Formula & Symmetry & Functional & Remark & Result \\
\hline
Fe₅MnPt₆ & Immm & SevenNet-l3i5 (machine-learned potential) & not the ground state; without LO-TO splitting & top zone-centre optical mode 248 1/cm \\
C₆H₄ClN₃ & Fdd2 & rVV10 & - & electron effective mass m* 2.16 m0 \\
MoTa₂Ti & F4̄3m & PET-OMat-S (machine-learned potential) & - & elastic Debye temperature θ_D 159.9 K \\
Cu2CoAl3 & P4/mmm & PET-OMat-S (machine-learned potential) & - & E_f -0.34 eV per atom \\